substitutional W on the Al site at the Σ3 (112)[1-10] symmetric tilt grain boundary of CsCl-type IrAl, one segregated atom for every 0.88 nm² of boundary
functional: PBEsol
remark: not checked against measurements
min E<sub>seg</sub> vs. substitutional solute in bulk IrAl (E<sub>seg</sub> < 0: segregation favored): -1.46 eV